Computed values

Compound, Method, Remark, Result
tetragonal W2B(001)/tetragonal K2MgH4(001), r2SCAN+rVV10, this method failed a lab check: work of separation, work of separation (WoS) 0.852 J m-2
pyrochlore Ca2Ta2O7(110)/cubic Si(110), r2SCAN+rVV10, -, work of separation (WoS) 1.13 J m-2; smallest cross-interface atomic separation 1.73 Å; interface dipole Δ -1.35 eV
rhombohedral RbNdSe2(10-11)/cubic GaAs(110), r2SCAN+rVV10, -, work of separation (WoS) 0.241 J m-2; smallest cross-interface atomic separation 2.56 Å; interface dipole Δ -1.26 eV
orthorhombic CoGe2(110)/C49 ZrSi2(010), r2SCAN+rVV10, -, work of separation (WoS) 3.37 J m-2; smallest cross-interface atomic separation 2.16 Å
rhombohedral Ni3Se2(01-12)/wurtzite-stannite Cu2ZnSiS4(010), r2SCAN+rVV10, this method failed a lab check: work of separation, work of separation (WoS) 0.498 J m-2
hexagonal YGa2(10-11)/hexagonal PtSn(10-10), r2SCAN+rVV10, -, work of separation (WoS) 1.94 J m-2; smallest cross-interface atomic separation 2.61 Å; contact potential difference Φ(YGa2) − Φ(PtSn) -0.361 eV
I-4 Cu2ZnSnS4(100) on P4/nmm SnO(001), r2SCAN+rVV10, -, work of separation (WoS) 0.567 J m-2; smallest cross-interface atomic separation 2.51 Å; interface dipole Δ 0.489 eV
orthorhombic BiTi8O7(010)/α-Al(100), r2SCAN+rVV10, -, work of separation (WoS) 1.51 J m-2; smallest cross-interface atomic separation 2.54 Å; contact potential difference Φ(BiTi8O7) − Φ(Al) -1.13 eV